reaction MoF<sub>6</sub>* + H* → MoF<sub>5</sub>* + HF* on Mo(321) precovered with 10.8 H per nm², supercell area of 1.11 nm² by r²SCAN+rVV10//rev-vdW-DF2 (remark: the same calculation in rev-vdW-DF2 missed its lab check on clean surfaces' barriers; the barrier may be too low, as DFT didn't follow the whole path; only an estimate, as no saddle converged; the clean surface's value is doubtful) -> energy of the transition state less that on the clean surface, both relative to the gas 2.18 eV
gas-phase dissociative electron attachment e⁻ + ZnMe(NMe2) → Zn(NMe2) + CH3⁻ by PBE0-D3(BJ)//ωB97X-D3(BJ) (remark: not checked against measurements) -> thermochemical threshold energy at 0 K 3.21 eV
gaseous OsO3F2, name: difluorotrioxoosmium by B2GP-PLYP-D3(BJ)//ωB97X-D3(BJ) (remark: not checked against measurements; the double hybrid and the other functionals disagree; spin-contaminated) -> adiabatic ionization energy 13.18 eV, anion vertical detachment energy 3.12 eV
SiH3N(CH3)2 adsorbed on Si-terminated hexagonal MoSi2(10-11) by rev-vdW-DF2 -> shortest bond from adsorbate N to surface Si 2.19 Å, C-N bond length within the adsorbate 1.49 Å, N-Si bond length within the adsorbate 1.81 Å, longest Si-H bond length within the adsorbate 1.50 Å
hydroxylated rutile SnO2(110), with 4.7 terminal OH and 4.7 bridging OH per nm², full inhibitor layer of (dimethylamino)trimethylsilane (bound by SiMe3(NMe2) + H* → SiC3H9* + C2H7N), 1.29 nm² cell, 2.3 molecules per nm² by r²SCAN+rVV10 (remark: this layer may not form) -> diameter of the widest opening once the most weakly held molecule is removed 6.4 Å, fraction of the surface covered by the molecules' van der Waals spheres 0.76, diameter of the widest opening 1.6 Å, mean height of the molecules' top atoms above the surface 3.5 Å
one Cr adatom on free-standing monolayer 1H-MoS<sub>2</sub> with a pore made by emptying the three S columns around one ring by rev-vdW-DF2 on r²SCAN+rVV10 geometries (remark: the same calculation in r2SCAN+rVV10 missed its lab check) -> binding energy (at its deepest site, against the free atom, positive if bound) 3.61 eV, energy relative to the free atom (at the transition state for passing through) -2.74 eV, energy relative to an adatom on the pristine sheet (at its deepest site) -2.23 eV, energy relative to an adatom on the pristine sheet (at the transition state for passing through) -1.36 eV
hexagonal La<sub>2</sub>O<sub>3</sub>, zinc on the lanthanum site (Zn<sub>La</sub>), total magnetic moment 2 μB for q = +1 and 1 μB for q = 0 by HSE06 + one-dimensional multiphonon theory (remark: the same atoms are lower as another defect; the host also self-traps holes; from an extrapolated curve; such values missed their lab check badly, and real capture can be far faster) -> direct multiphonon capture cross-section at 300 K (hole capture at charge 0) 1.1e-15 cm², direct multiphonon capture cross-section at 150 K (hole capture at charge 0) 1.3e-15 cm², direct multiphonon capture cross-section at 450 K (hole capture at charge 0) 1e-15 cm², direct multiphonon capture coefficient at 300 K (hole capture at charge 0) 8.8e-09 cm³/s, activation energy of the capture cross-section near 300 K (hole capture at charge 0) -0.01 eV
gaseous CHBr2, name: dibromomethyl radical by ωB97M-V//ωB97X-D3(BJ) (remark: not checked against measurements) -> vertical ionization energy 8.29 eV, vertical electron affinity 0.66 eV, adiabatic electron affinity 1.69 eV, anion vertical detachment energy 2.76 eV